## Zn2HfTiN4 (space group Pc)
PBEsol results
ΔE_f: -0.98 eV per atom